monoclinic In2AlGaP3As in Cm, under biaxial strain of +1% in the (010) plane, other dimensions fixed | MACE-MPA-0+D3(BJ) (machine-learned potential) | energy relative to the unstrained cell: 2.761 meV/atom | mean in-plane stress, positive in tension: 1.827 GPa
rhombohedral KNbO3 in R3m, +2% biaxial strain in the (11-20) plane, other dimensions held | AM05 | energy relative to the unstrained cell: 7.248 meV/atom | mean in-plane stress, positive in tension: 4.602 GPa
BiSAt in P21/m, +1.5% uniaxial strain along [100] | PET-MAD-S 1.6+D3(BJ) (machine-learned potential) | energy relative to the unstrained cell: 0.260 meV/atom | uniaxial stress, positive in tension: 0.150 GPa
Ag2CuAsTe4 in I-4, +1% biaxial strain in the (110) plane | HISS | energy relative to the unstrained cell: 1.396 meV/atom | mean in-plane stress, positive in tension: 0.754 GPa
tetragonal KMg4SbBi2 in P4/mmm, uniaxial ε_[001] = +2.4%, ε⊥ = 0 | r2SCAN | energy relative to the unstrained cell: 1.979 meV/atom | uniaxial stress, positive in tension: 0.811 GPa
rhombohedral HgBe3S3Se in R3m, uniaxially strained by -1% along [11-20] | vdW-DF2 | energy relative to the unstrained cell: 0.559 meV/atom | uniaxial stress, positive in tension: -0.901 GPa
tellurantimony (Sb2Te3), uniaxially strained by +0.8% along [1-100] | r2SCAN+D3(BJ) | energy relative to the unstrained cell: 0.364 meV/atom | uniaxial stress, positive in tension: 0.453 GPa
Ga3Al2P2Sb3 in R3m, +6.75% shear strain between [11-20] and [1-100] | PBEsol | energy relative to the unstrained cell: 12.85 meV/atom | shear stress: 2.444 GPa
orthorhombic SiTe2 in Ibam, +0.75% (001) biaxial strain | vdW-DF3-opt1 | energy relative to the unstrained cell: 0.339 meV/atom | mean in-plane stress, positive in tension: 0.205 GPa
zinc-blende ZnTe, uniaxially strained by +0.5% along [111] | PET-OMat-S (machine-learned potential) | energy relative to the unstrained cell: 0.166 meV/atom | uniaxial stress, positive in tension: 0.339 GPa
W3MoS3Se5 in P3m1, +2% biaxial strain in the (0001) plane, other dimensions held | rVV10 | energy relative to the unstrained cell: 11.31 meV/atom | mean in-plane stress, positive in tension: 4.287 GPa
Si in Ia-3, +0.5% biaxial strain in the (110) plane | r2SCAN | energy relative to the unstrained cell: 0.583 meV/atom | mean in-plane stress, positive in tension: 1.047 GPa
tetragonal GaAl2P2As in I-4m2, +1.5% (001) biaxial strain | PBEsol+D3(BJ) | energy relative to the unstrained cell: 3.469 meV/atom | mean in-plane stress, positive in tension: 1.779 GPa
CsRb2KH4 in P4/mmm, -4.5% biaxial strain in the (001) plane, other dimensions held | PBEsol | energy relative to the unstrained cell: 12.63 meV/atom | mean in-plane stress, positive in tension: -1.909 GPa
orthorhombic BaMg2SeS2 in Immm, uniaxially strained by -3% along [001] | PBEsol | energy relative to the unstrained cell: 6.072 meV/atom | uniaxial stress, positive in tension: -2.796 GPa
monoclinic Sc2MoAl2Ga in C2/m, +5.4% [010]/[100] shear strain | PET-OMAD-S (machine-learned potential) | energy relative to the unstrained cell: 11.21 meV/atom | shear stress: 3.924 GPa